Computed values

* (010) orthorhombic uranium monosilicide surface (space group Pnma), film thickness 5.2 Å: PBEsol+SOC magnetic moment per atom 0.7 μ_B/atom
* RbNdO2 (space group R-3m): MS-B86bl magnetic moment per atom 0.8 μ_B/atom
* (100) CaBe2Ge2-type ThCo2P2 surface, film thickness 6.0 Å: PBEsol magnetic moment per atom 0.0 μ_B/atom
* Fe7GaAl4 (space group P-3m1), (10-10) surface, 3.5 Å film: PBEsol magnetic moment per atom 1.3 μ_B/atom
* orthorhombic V2ZrCrN4 (space group Pmmm): PBEsol (remark: doubtful) magnetic moment per atom 0.0 μ_B/atom
* (11-20) rhombohedral NaNdSe2 surface (space group R-3m), film thickness 8.4 Å: PBEsol magnetic moment per atom 0.8 μ_B/atom
* tetragonal OsO2Cl2 (space group I4/mmm), 2D form, N = 3 layers: r2SCAN+D3(BJ)-ATM (remark: doubtful) magnetic moment per atom 0.2 μ_B/atom
* (11-20) trigonal CoAs2O6 surface (space group P-31m), film thickness 7.2 Å: PBEsol (remark: not the ground state) magnetic moment per atom 0.3 μ_B/atom
* (100) tetragonal SrCuCrAs2 surface (space group I-4m2), film thickness 6.0 Å: HSE06 magnetic moment per atom 0.6 μ_B/atom
* monoclinic In3TiSn2O6 (space group C2/m): PBEsol magnetic moment per atom 0.1 μ_B/atom
* rhombohedral BaGdO2 (space group R-3m): PBEsol magnetic moment per atom 1.7 μ_B/atom
* (11-20) hexagonal DyCd2 surface (space group P6/mmm), film thickness 9.9 Å: PBEsol magnetic moment per atom 1.6 μ_B/atom